Crystal; Space group; Method; Remark; Result
CuHg2InS4; Cm; DFT-r2SCAN; -; average distance from the Cu site to its 4 nearest neighbors 2.336 Å
Au2Ag3; P2/m; DFT (LDA); doubtful: the k-mesh, or the interpolation on it, may be too coarse; density of states N(E) averaged over approximately EF ± 0.2 eV 0.236 states/eV per atom